crystal	symmetry	system	functional	remark	result
the reaction SiI2* → SiI* + I* on Si-terminated C49-TiSi2(021) (axes a < c < b)	-	-	harmonic transition-state theory on rev-vdW-DF2	this method missed its lab check on barriers; the saddle has no imaginary mode on a rigid slab	log10 of the backward rate constant in s⁻¹ (300 °C, per site at unit coverages) 4.8; log10 of the reaction probability per collision from the gas (300 °C) 0.0
ZrO2:Al,Ge (P21/c monoclinic), Al on 6.25% and Ge on 3.12% of cation sites, compensating vacancies on 1.56% of O sites	-	stress-free, Zr29Al2GeO63 SQS supercell, one configuration	DFT-PBEsol	not checked against measurements	calculated band gap (counting any defect levels) 3.49 eV
monoclinic gallium oxide	-	substitutional As on the O site, charge +2, spin 1/2, on the O site with 3 Ga at a mean 1.91 Å, about C1 symmetry, nucleus: Ga with 4 O at 1.82 to 1.89 Å, 3.06 Å from the atom with the most spin	DFT-HSE06	this charge is never the stable one; the isotropic part lacks core polarization	principal ⁶⁹Ga hyperfine value (smallest in size) -21.3 MHz; principal ⁶⁹Ga hyperfine value (middle in size) -23.3 MHz; principal ⁶⁹Ga hyperfine value (largest in size) -23.7 MHz
HfSiO4 film on the Si(001) substrate	-	model's 15 Hf atoms bonded to six O in the amorphous HfSiO4 in a stack	PBEsol on HSE06 geometries	atoms' shifts narrowly missed their lab check; one small model of the interface; the frozen core made Hf's shifts 21% too large in test molecules	mean initial-state Hf 4f binding-energy shift (relative to the mean line inside the amorphous HfSiO4) 0.07 eV; lowest initial-state Hf 4f binding-energy shift (relative to the mean line inside the amorphous HfSiO4) -0.69 eV; highest initial-state Hf 4f binding-energy shift (relative to the mean line inside the amorphous HfSiO4) 0.67 eV
amorphous In-Ga-Zn-O (In:Ga:Zn = 4:1:1)	-	O atom (bonded to 3 In and 1 Zn; 2.53 Å from the defect) at an O vacancy (charge +2; the missing O was bonded to 3 In and 1 Zn; nearest metals Zn at 2.1 Å, In at 2.4 Å, In at 2.7 Å, In at 2.8 Å and Ga at 3.2 Å)	DFT-r2SCAN	such values missed their lab check; a learned potential made the glass; includes a lasting rearrangement of the glass	quadrupole coupling C_Q of ¹⁷O 1.23 MHz; field-gradient asymmetry η 0.45
amorphous In-Ga-Zn-O (In:Ga:Zn = 1:2:1)	-	In atom (neighbours O at 2.09, 2.09, 2.15, 2.18, 2.24 and 2.34 Å; nearest metal Ga at 2.96 Å; 5.2 Å from the defect) at an O vacancy (charge +1; the missing O was bonded to 1 In and 2 Ga; nearest metals Ga at 1.7 Å, In at 2.7 Å, Ga at 2.9 Å, Ga at 3.0 Å and Zn at 3.1 Å)	DFT-r2SCAN	a learned potential made the glass; this form is never the stable one in HSE06	net s spin on the atom (in its PAW sphere) 0.001 electrons; net p spin on the atom (in its PAW sphere) 0.001 electrons; net d spin on the atom (in its PAW sphere) 0.001 electrons
Cu	Fm-3m	in compression along [111], other stresses relaxed	RPBE	-	true compressive stress (at 12% compressive strain) 21.4 GPa
IGZO	P2/m	substitutional Hf on the In site adjacent to interstitial O, Ga and Zn ordered in rows, charge 0, spin 1/2, on the In site with 6 O at a mean 2.19 Å, about Cs symmetry, nucleus: In with 6 O at 2.08 to 2.31 Å, 2.08 Å from the atom with the most spin, mean of 2 alike	DFT-HSE06	this charge is never the stable one	quadrupole coupling eQVzz/h of ¹¹⁵In 242 MHz; field-gradient asymmetry η 0.59; net spin on the atom (in its Voronoi cell) -0.004 electrons; net s spin on the atom (in its PAW sphere) -0.004 electrons; net p spin on the atom (in its PAW sphere) -0.003 electrons; net d spin on the atom (in its PAW sphere) 0.001 electrons
gaseous AlMe2(NMe2)	-	name: (dimethylamido)dimethylaluminium	CCSD(T)//ωB97X-D3(BJ)	-	vertical ionization energy 8.27 eV
the aqueous equilibrium [ReO3(OH)(H2O)] + H4SiO4 ⇌ [ReO3(H3SiO4)(H2O)2]	-	ligand, in any protonation state: silicate	ωB97M-V/C-PCM//B3LYP-D4 with no outer waters	not checked against measurements, and ωB97M-V/SMD's mean absolute error on binding constants is 8.1 log units	log10 of the equilibrium constant at 25 °C -1.5
the gas-phase reaction [AlCl2(NEtMe)]2 → 2 AlCl2(NEtMe)	-	-	CCSD(T)//PBE0-D3(BJ)	not checked against measurements	dissociation enthalpy at 298 K 277.9 kJ/mol
clean (110) surface of RuAl	-	surface Al atom (bonded to 6 Ru and 3 Al, and to Co of the adsorbate; level with the adsorbate-free surface's top heavy atom) beside intact adsorbed CoCp(CO)2, adsorbed at a surface density of 1.00 × 10¹⁴ per cm²	PBEsol ΔSCF on r²SCAN+rVV10 geometries	its lab check passed, but had no case like this	core-level Al 2p3/2 binding-energy shift (relative to the substrate's own line) 0.22 eV